Calculated properties

At the r2SCAN+rVV10 level, the etch step (*Si)(*SiH)SiCl2 + HCl(g) → (*Si)SiCl3 + *SiH2 (HCl breaking the Si-Si chain bond; once the site has reacted with 1 HCl) on H-terminated Si(110) (one H per surface Si atom) (simulation box with 1.25 nm² in-plane area) shows a zero-point correction to the activation barrier (from the adsorbed state) of -0.04 eV, a zero-point correction to the transition-state energy (relative to the separated reactants) of -0.02 eV, a zero-point correction to the adsorption energy before reaction of 0.03 eV and a zero-point correction to the reaction energy (from the separated reactants to the product) of 0.08 eV.
According to r2SCAN+rVV10, the etch step H(g) → H (on its neighbour O), with none of the surface's bonds parted (the first reaction of H• near the Si-O back bond of (*O)2(*S)SiF; S in place of one of the site's O neighbours) on hydroxylated α-cristobalite SiO2(101) surface with a single-silanol density of 4.9 OH/nm² (periodic surface cell, 1.63 nm² in area) has a zero-point correction to the activation barrier (from the adsorbed state) of 0.03 eV, a zero-point correction to the transition-state energy (relative to the separated reactants) of 0.06 eV, a zero-point correction to the adsorption energy before reaction of 0.04 eV and a zero-point correction to the reaction energy (from the separated reactants to the product) of 0.25 eV.
According to r2SCAN+rVV10, the reaction SiH2CH3* + H* → SiH2* + CH4(g) (elimination from an adsorbed fragment; the group's CH3 leaves with the other site's H) at the two atoms of one dimer (Ge-SiH2CH3 and Ge-H) on hydrogen-passivated (2×1) reconstruction of the silicon (001) surface, outside the reaction site (slab model with a 2.36 nm² lateral cell) has a zero-point correction to the activation barrier of -0.07 eV.